DFT results

Tl2MoCl6 [I4/mmm] | r2SCAN | calculated density: 4.89 g/cc | energy above the lowest-energy combination of other phases: -47 meV/atom | cohesive energy Ec: 3.18 eV/atom
Ti3Nb2Mo [P21/m], (211) surface | r2SCAN | E_vac − EF: 4.49 eV
hexagonal Mo2Ni3Ge [P63/mmc] | r2SCAN | B0: 248 GPa
tetragonal HfFe4Al8 [I4/mmm] | r2SCAN | calculated density: 5.67 g/cc | energy above the lowest-energy combination of other phases: -38 meV/atom | cohesive energy Ec: 4.50 eV/atom | DOS at the Fermi level: 0.40 per eV per atom